First-principles data

barium palladium telluride (BaPdTe) (#109)
functional: r2SCAN
calculated Eg (direct): 0.531 eV

GaAl₃P₃Sb (#8), at 4 gigapascals
functional: LMBJ
calculated bandgap: 1.05 eV

scandium zirconium titanium phosphide (ScZrTi₂P₂) (#107)
functional: HSEsol
D(E) averaged from about 0.2 eV below to about 0.2 eV above EF: 0.481 states/eV per atom

MgCuPdAu intermetallic (#47)
functional: HSE06
formation energy: -0.53 eV/atom

Pb2BiNbO6 (C2/m)
functional: r2SCAN
remark: doubtful
conduction-band effective mass: 0.47 m₀

sodium potassium fluoride (NaK₂F₃) (#139)
functional: HSE06
calculated bandgap: 8.03 eV

KNaLiVTe₄ (#82)
functional: PBEsol
directionally averaged hole effective mass (harmonic mean): 0.716 m₀
c11: 33.06 GPa
c12: 18.16 GPa
c13: 11.62 GPa
c33: 18.04 GPa

BiPS₂I₂ (#6)
functional: N12
remark: doubtful: it includes the strain energy of another functional's geometry
formation energy: -0.16 eV/atom

cesium lithium iodide (Cs₂Li₃I₅) (#12), at 4 gigapascals
functional: PBEsol
total (electronic + ionic) dielectric constant: 7.2

Cu₃Sc₃SiSe₈ (#81)
functional: PBEsol
remark: doubtful: two programs disagree under PBEsol
shear sound speed (polycrystalline): 1.050 km s⁻¹
Debye temperature from elastic constants: 123.8 K

yttrium tin antimonide (YSn₃Sb₄) (#221)
functional: vdW-DF2
remark: doubtful
Hill-averaged shear modulus GH: 13.63 GPa
Hill Young's modulus EH: 36.65 GPa
Poisson's ratio (Voigt–Reuss–Hill average): 0.344

CaGeF₆ (#225)
functional: LDA
remark: doubtful: it includes the strain energy of another functional's geometry
formation energy: -3.25 eV/atom

SrIrCuZn (R3m)
functional: LDA
D(E) averaged from about 0.2 eV below to about 0.2 eV above EF: 0.446 states/eV per atom
average vF: 4.785 10⁵ m/s

Ga₄AlBN₆ (#146), at 2 gigapascals
functional: PBEsol
remark: without LO-TO splitting
highest phonon wavenumber at q = 0 (without LO–TO splitting): 791 cm^-1

Ba₂Sr₃Pd intermetallic (#71), biaxially strained by -2.4% in the (001) plane, cell otherwise fixed
functional: r²SCAN+SOC
D(E) averaged from about 0.2 eV below to about 0.2 eV above EF: 0.851 states/eV per atom
ΔE vs. the undeformed cell: 6.727 meV per atom
average in-plane normal stress (+ tensile, − compressive): -0.939 GPa

CsNaSeF₆ (#149), biaxially strained by +2% in the (0001) plane
functional: HSE06
calculated bandgap: 5.74 eV

WF3 (C2/m), +1.6% biaxial strain in the (001) plane
functional: r2SCAN
calculated bandgap: 0.68 eV

indium cadmium gallium fluoride (InCdGaF₆) (#149), biaxially strained by +2.4% in the (0001) plane
functional: r2SCAN
V/N: 17.1 Å3/atom

Rb₂TeO₃ (#150), biaxially strained by +1.5% in the (0001) plane
functional: r2SCAN
lowest zone-center optical phonon frequency (negative if imaginary): 58.55 cm^-1

γ'-MoC (P63/mmc), at 12 GPa
functional: LDA
V/N: 9.8 Å3/atom

Ga6N2P2SbAs (P1)
functional: MACE-MPA-0 (machine-learned potential)
Hill-averaged shear modulus GH: 33.70 GPa
Hill Young's modulus EH: 86.25 GPa
Poisson's ratio (Voigt–Reuss–Hill average): 0.280
hardness (Vickers, empirical estimate): 5.089 GPa
longitudinal wave velocity of the polycrystalline aggregate: 4.634 km s⁻¹
shear sound speed (polycrystalline): 2.563 km s⁻¹

CsCl-type KH
functional: PET-OMat-S+D3(BJ) (machine-learned potential)
remark: without LO-TO splitting
highest phonon wavenumber at q = 0 (without LO–TO splitting): 449 cm^-1

Pt₃AuAl₈ intermetallic (#221)
functional: HSE06
lowest zone-center optical phonon frequency (negative if imaginary): 99.69 cm^-1

Zr₂Si₂TeSe (#99), biaxially strained by +2% in the (110) plane
functional: r2SCAN
strain perpendicular to the (110) plane: -0.590 %

La2MgCd (P4/mmm)
functional: r2SCAN
D(E) averaged from about 0.2 eV below to about 0.2 eV above EF: 1.091 states/eV per atom
average vF: 2.856 10⁵ m/s

iron gallium silicide (FeGaSi) (#216), in the FeGaGe lattice
functional: r2SCAN
spin polarization P close to the Fermi level: -19.90 %
largest local magnetic moment (spin contribution): 1.974 μ_B

TiMo3N4 (P-3m1)
functional: MACE-MPA-0 (machine-learned potential)
lowest zone-center optical phonon frequency (negative if imaginary): 107.1 cm^-1

Tl₂AsPF₈ (#5)
functional: r2SCAN
remark: doubtful: two programs disagree under PBEsol
lattice parameter c: 8.249 Å

Li2CdTi6C3 (Cm)
functional: GAM
D(E) averaged from about 0.4 eV below to about 0.4 eV above EF: 0.711 states/eV per atom
spin polarization P close to the Fermi level: -0.95 %
largest local magnetic moment (spin contribution): 0.043 μ_B
mixing energy relative to LiTi₂C and CdTi₂C in the R3m structure: -17.75 meV per atom

Hf2SnPtS8 (P3m1)
functional: HLE17
directionally averaged hole effective mass (harmonic mean): 3.309 m₀

CdLa₃Y₂ intermetallic (#123)
functional: vdW-DF-cx
D(E) averaged from about 0.2 eV below to about 0.2 eV above EF: 1.401 states/eV per atom

TiWRhGa intermetallic (#44)
functional: OFR2
D(E) averaged from about 0.4 eV below to about 0.4 eV above EF: 1.225 states/eV per atom